Computed values

DFT-r2SCAN run on La2CoGe (R3m), on the lattice of La2CoSi finished: average nearest-neighbour interatomic distance = 2.685 Å, mean distance d_avg of the 3 nearest atoms from the Ge site = 2.361 Å
vdW-DF2 run on BaRaCaSO6 (F-43m) finished: isotropic Poisson ratio (VRH) = 0.252, polycrystalline P-wave velocity = 5.565 km/s, transverse elastic wave velocity in the polycrystal = 3.207 km/s, θ_D^el = 436.1 K
DFT (LDA) run on Sr2GaO4 (I4/mmm) finished: calculated band gap = 0.00 eV
DFT-PBEsol run on In3Ga2Al2N7 (I-4m2) finished: conduction-band effective mass = 0.12 m_0
PET-OMat-S (machine-learned potential) run on Föppl-structure LiO, biaxially strained by +1.6% in the (0001) plane, cell otherwise fixed finished: E_strain = 2.841 meV/atom, average in-plane stress (tensile positive) = 3.324 GPa
rVV10 run on PdSiS3 (C2/m) finished: formation energy per atom = -0.62 eV per atom
PET-OMat-S (machine-learned potential) run on WTa5C6 (C222) finished: formation energy per atom = -0.01 eV per atom
PET-OMat-S (machine-learned potential) run on Sc6Ir3Ni2Pd (Cmmm) finished: V/N = 16.8 Å³ per atom